{"formula": "ordered NaSbSe₁.₅S₀.₅", "sg": "Pm", "xc": "r2SCAN", "volume per atom [Å³/atom]": 25.1}